According to ωB97M-V//r²SCAN+rVV10, acetic acid adsorbed on α-cristobalite SiO2(101) with 2.4 OSiMe3 and 2.4 OH per nm² (molecular adsorption, coverage 0.61 nm⁻²) (remark: not checked against measurements; distant slab atoms move, so it may depend on the cell's size; one of several forms of this termination; at best metastable, as a reacted form is lower in r2SCAN+rVV10) has an Ead (negative values indicate attraction to the surface) of -0.83 eV.

According to ωB97M-V//r²SCAN+rVV10, ReO3Me adsorbed on hydroxylated α-Al2O3(0001), with 15.3 bridging OH per nm² (molecular adsorption, coverage 0.73 nm⁻²) (remark: not checked against measurements) has an Ead (negative values indicate attraction to the surface) of -0.94 eV.

At the HSE06-D3//r²SCAN+rVV10 level, CF3 adsorbed on bare Si(100), with buckled dimers (p(2×2)) (coverage 0.85 per nm², intact) (remark: the same calculation in r2SCAN+rVV10 missed its lab check; at best metastable, as a reacted form is lower in r2SCAN+rVV10) shows an Ead (negative values indicate attraction to the surface) of -2.86 eV.

At the rev-vdW-DF2//r²SCAN+rVV10 level, acetic acid adsorbed on hydroxylated monoclinic HfO2(-111), with 2.3 terminal OH and 2.3 bridging OH per nm² (molecular adsorption, coverage 0.76 nm⁻²) (remark: not checked against measurements; at best metastable, as a reacted form is lower in r2SCAN+rVV10) shows an Ead (negative values indicate attraction to the surface) of -1.46 eV.